DFT results

a free-standing (101) film of 6 cation layers cut from tetragonal (P42/nmc) HfO2, indexed on a 3.6 × 3.6 × 5.2 Å cell, 1×2 cell, bare, doped with 2 La for Hf and 1 O vacancy per 89 Å² cell, dopants in the second cation layer by r2SCAN on r2SCAN+rVV10 geometries (remark: the same calculation in r2SCAN+rVV10 missed its lab check; the doped film is only metastable; the doped film is only metastable with the dopants in the middle) → ΔE_seg referenced to the film's central layers (negative if exothermic) -0.628 eV per La
Σ25 (534)[11-2] symmetric tilt grain boundary in fcc Al by r2SCAN → nearest-neighbour Al–Al spacing (minimum) 2.65 Å